Simulation summary

r2SCAN predicts that the Cl–H complex (Cl_O–H_i) in monoclinic zirconium(IV) oxide [#14] (charge state +2, at the O site coordinated by 3 Zr at 2.05–2.16 Å) (remark: such values missed their lab check, which had only other elements) has an initial-state shift in Zr 3d core-electron binding energy (ΔCEBE) from its perfect-crystal value, for a single atom 1.9 Å from the defect center of 0.58 eV, an initial-state shift in Zr 3d core-electron binding energy (ΔCEBE) from its perfect-crystal value, for a single atom 2.4 Å from the defect center of 0.56 eV, an initial-state shift in Zr 3d core-electron binding energy (ΔCEBE) from its perfect-crystal value, for a single atom 2.9 Å from the defect center of 0.48 eV, an initial-state shift in Zr 3d core-electron binding energy (ΔCEBE) from its perfect-crystal value, for a single atom 3.1 Å from the defect center of 0.58 eV, an initial-state shift in Zr 3d core-electron binding energy (ΔCEBE) from its perfect-crystal value, for a single atom 4.2 Å from the defect center of 0.43 eV and an initial-state shift in Zr 3d core-electron binding energy (ΔCEBE) from its perfect-crystal value, for a single atom 4.5 Å from the defect center of 0.27 eV.
r2SCAN predicts that a Sc dopant on a Hf site in hafnium zirconate [#7] (polar orthorhombic phase, alternating Hf/Zr (001) layers, charge state -1) (remark: such values missed their lab check, which had only other elements) has a Zr 3d core-electron binding energy shift ΔCEBE referenced to defect-free bulk (initial-state model, mean of 3 atoms at a distance of 3.4 Å from the defect centre) of -0.19 eV, an initial-state shift in Zr 3d core-electron binding energy (ΔCEBE) from its perfect-crystal value, for a single atom 3.5 Å from the defect center of -0.19 eV and an initial-state shift in Zr 3d core-electron binding energy (ΔCEBE) from its perfect-crystal value, for a single atom 3.7 Å from the defect center of -0.22 eV.